Calculated properties

| Formula | Symmetry | Functional | Remark | Magnetization M [μ_B/atom] |
|---|---|---|---|---|
| Cs₂NaP₃O₆S₃ | P2₁3, #198 | r²SCAN | - | 0.00 |
| WP | P4₂mc, #105 | r²SCAN | - | 0.00 |
| defect chalcopyrite CdAl₂S₄ | - | r²SCAN | - | 0.00 |
| MgCo₂V₂O₈ | C2/m, #12 | r²SCAN+U | - | 0.00 |
| TiC₂ | C2/c, #15 | r²SCAN | - | 0.00 |
| TmTa₂B₆ | P6/mmm, #191 | r²SCAN | 4f moments left out | 0.00 |
| ordered Ge₀.₆₂₅Si₀.₃₇₅S₂ | P1, #1 | optB86b-vdW | - | 0.00 |
| Sc₂Ti₃B₁₀ | P6/mmm, #191 | r²SCAN | - | 0.00 |